Relaxed structures from a DFT study of the recoil ejection of Cl from the surface of initially bare Cu(111), then modified (added Cl: 9.1 per nm²)

They can include metastable forms, forms that only their symmetry keeps from distorting, and reference structures, such as a clean host or a free molecule. Many lattices were held, and may come from another functional. Learned potentials proposed many of the starting structures, and made any amorphous part.

A slab (6 Cl and 60 Cu atoms), relaxed in r2SCAN with the first 24 atoms held:
66
Lattice="8.7209 0 0 -4.3605 7.5525 0 0 0 24.1" pbc="T T F"
Cu 2.907 0 2
Cu 7.267 0 2
Cu 0.727 1.259 2
Cu 5.087 1.259 2
Cu -1.454 2.518 2
Cu 2.907 2.518 2
Cu 0.727 3.776 2
Cu 5.087 3.776 2
Cu -1.454 5.035 2
Cu 2.907 5.035 2
Cu -3.634 6.294 2
Cu 0.727 6.294 2
Cu 1.454 0 4.055
Cu 5.814 0 4.055
Cu -0.727 1.259 4.055
Cu 3.634 1.259 4.055
Cu 1.453 2.518 4.055
Cu 5.814 2.518 4.055
Cu -0.727 3.776 4.055
Cu 3.634 3.776 4.055
Cu -2.907 5.035 4.055
Cu 1.453 5.035 4.055
Cu -0.727 6.294 4.055
Cu 3.634 6.294 4.055
Cu 2.178 1.256 6.098
Cu 6.541 1.262 6.124
Cu -0.007 2.528 6.124
Cu 4.362 2.508 6.12
Cu 2.172 3.773 6.127
Cu 6.534 3.772 6.123
Cu 0.004 5.037 6.13
Cu 4.35 5.018 6.116
Cu -2.182 6.291 6.098
Cu 2.18 6.286 6.129
Cu 0.011 7.548 6.123
Cu 4.357 7.551 6.099
Cu 0.713 1.259 8.128
Cu 5.057 6.246 8.123
Cu -1.446 7.536 8.129
Cu 5.11 1.244 8.231
Cu 2.897 2.501 8.174
Cu 7.246 2.528 8.227
Cu 5.055 3.713 8.225
Cu 0.705 3.793 8.248
Cu -1.458 5.018 8.162
Cu 2.867 4.973 8.243
Cu 2.894 7.535 8.166
Cu 0.751 6.278 8.252
Cu 5.797 5.05 10.147
Cu -2.924 7.522 10.087
Cu -0.687 1.217 10.16
Cu 3.585 1.193 10.153
Cu 1.454 2.45 10.169
Cu -0.783 6.283 10.172
Cu 3.647 6.294 10.156
Cu -0.728 3.768 10.343
Cu 3.62 3.758 10.341
Cu 1.451 7.537 10.344
Cu 5.809 2.501 10.475
Cu 1.447 5.026 10.543
Cl 7.05 1.041 12.117
Cl 3.925 2.15 12.106
Cl 0.805 3.194 12.137
Cl -2.276 4.309 12.113
Cl 3.33 5.369 12.133
Cl 0.186 6.474 12.141
